Calculated properties

According to r2SCAN+rVV10 shifted to the HSE06 gap, TlInPaCl6 in P-31c has a long-wavelength refractive index of 1.78, a high-frequency dielectric constant ε∞ of 3.17, a real refractive index (589 nm) of 1.81, an optical anisotropy Δn in the long-wavelength limit of 0.063, a birefringence Δn at 589 nm of 0.068 and an Abbe number of 34.
According to r2SCAN shifted to the HSE06 gap, AsAuO4 in C2/c, No. 15 has a long-wavelength refractive index of 1.96, a high-frequency dielectric constant ε∞ of 3.84, a real refractive index (589 nm) of 2.02, an optical anisotropy Δn in the long-wavelength limit of 0.257, a birefringence Δn at 589 nm of 0.283 and an Abbe number of 22.
At the r2SCAN+rVV10 shifted to the HSE06 gap level, Na(H2)(SH) in Pmc21 shows a long-wavelength refractive index of 1.53, a high-frequency dielectric constant ε∞ of 2.34, a real refractive index (589 nm) of 1.56, an optical anisotropy Δn in the long-wavelength limit of 0.056, a birefringence Δn at 589 nm of 0.056 and an Abbe number of 25.
At the r2SCAN+rVV10 shifted to the HSE06 gap level, K2Se2 in P-62m, No. 189 shows a long-wavelength refractive index of 1.91, a high-frequency dielectric constant ε∞ of 3.65, a real refractive index (589 nm) of 2.00, an optical anisotropy Δn in the long-wavelength limit of 0.408, a birefringence Δn at 589 nm of 0.482 and a photon energy at which the direct absorption coefficient reaches 1 μm⁻¹ of 4.04 eV.
According to r2SCAN+rVV10 shifted to the HSE06 gap, Tl2BaCeCl8 in Pmmm has a long-wavelength refractive index of 2.23, a high-frequency dielectric constant ε∞ of 4.99, a real refractive index (589 nm) of 1.90, an optical anisotropy Δn in the long-wavelength limit of 0.162, a birefringence Δn at 589 nm of 0.405 and a photon energy at which the direct absorption coefficient reaches 1 μm⁻¹ of 1.12 eV.
According to r2SCAN shifted to the HSE06 gap with spin–orbit coupling, Bi2Br6Cl3Cs3 in P-3m1, No. 164 has a long-wavelength refractive index of 2.06, a high-frequency dielectric constant ε∞ of 4.24, a real refractive index (589 nm) of 2.24, an optical anisotropy Δn in the long-wavelength limit of 0.028, a birefringence Δn at 589 nm of 0.035 and a photon energy at which the direct absorption coefficient reaches 1 μm⁻¹ of 2.59 eV.
According to r2SCAN+rVV10 shifted to the HSE06 gap, GeO4Pd in C2/m, No. 12 has a long-wavelength refractive index of 2.40, a high-frequency dielectric constant ε∞ of 5.78, a real refractive index (589 nm) of 2.54, an optical anisotropy Δn in the long-wavelength limit of 0.521, a birefringence Δn at 589 nm of 0.608 and an Abbe number of 13.
According to r2SCAN+rVV10 shifted to the HSE06 gap, C12H8N2O4S3 in P21212, No. 18 has a long-wavelength refractive index of 2.02, a high-frequency dielectric constant ε∞ of 4.06, a real refractive index (589 nm) of 2.14, an optical anisotropy Δn in the long-wavelength limit of 0.271, a birefringence Δn at 589 nm of 0.336 and an Abbe number of 7.9.
At the r2SCAN shifted to the HSE06 gap level, Cs2AlP3O10 in P21/c shows a long-wavelength refractive index of 1.56, a high-frequency dielectric constant ε∞ of 2.42, a real refractive index (589 nm) of 1.57, an optical anisotropy Δn in the long-wavelength limit of 0.005, a birefringence Δn at 589 nm of 0.005 and an Abbe number of 81.
According to r2SCAN+rVV10 shifted to the HSE06 gap, BaCuLaTe3 in Pnma, No. 62 has a long-wavelength refractive index of 2.78, a high-frequency dielectric constant ε∞ of 7.75, a real refractive index (589 nm) of 3.19, an optical anisotropy Δn in the long-wavelength limit of 0.091, a birefringence Δn at 589 nm of 0.161 and a photon energy at which the direct absorption coefficient reaches 1 μm⁻¹ of 1.91 eV.
At the r2SCAN shifted to the HSE06 gap level, FeKP2S7 in C2, No. 5 shows a long-wavelength refractive index of 2.29, a high-frequency dielectric constant ε∞ of 5.22, a real refractive index (589 nm) of 2.54, an optical anisotropy Δn in the long-wavelength limit of 0.223, a birefringence Δn at 589 nm of 0.410 and a photon energy at which the direct absorption coefficient reaches 1 μm⁻¹ of 2.24 eV.
At the r2SCAN+U shifted to the HSE06 gap level, FeGaO3 in P1, No. 1 shows a long-wavelength refractive index of 2.08, a high-frequency dielectric constant ε∞ of 4.33, a real refractive index (589 nm) of 2.16, an optical anisotropy Δn in the long-wavelength limit of 0.057, a birefringence Δn at 589 nm of 0.065 and an Abbe number of 19.